Computed values

When tetragonal Hf2IrRhMn2Ga2 (P-4m2) is calculated with DFT (r2SCAN), the density of states within about 0.2 eV of the Fermi level is 0.820 states/eV per atom, the spin polarisation near the Fermi level is -41.59 % and the largest spin moment on one atom is 3.860 μB. We ran PET-OMAD-S (machine-learned potential) on ScNb3C2P2 (P3m1) (-0.5% uniaxial strain along [1-100]) and found that its volume is 13.6 Å³ per atom.